We ran r2SCAN+rVV10 on an S atom (bonded to O and 2 Cl, and to Co of the surface) of intact adsorbed SOCl2 on bare CoSi2(111), ending in a Si-Co-Si trilayer (coverage 0.91 per nm²) (remark: at best metastable, as a reacted form is lower) and found that its bond distance R(S–O) is 1.44 Å, its bond distance R(S–Cl) is 2.13 Å, its bond length between adsorbate S and surface Co is 2.08 Å and its vertical position with respect to the top non-H surface atom prior to adsorption is 1.9 Å. We ran r2SCAN+rVV10 on an S atom (bonded to O and 2 Cl, and to Si of the surface) of intact adsorbed SOCl2 on clean NiSi(010) (Pnma setting, b the shortest axis) (coverage 0.89 per nm²) (remark: the thin slab distorts; the surface is metastable, as it has a lower form; at best metastable, as a reacted form is lower) and found that its bond distance R(S–O) is 1.58 Å, its smallest bonded S–Cl distance is 2.38 Å, its distance from S to its farthest bonded Cl neighbor is 2.41 Å, its bond length between adsorbate S and surface Si is 2.52 Å and its vertical position with respect to the top non-H surface atom prior to adsorption is 2.1 Å.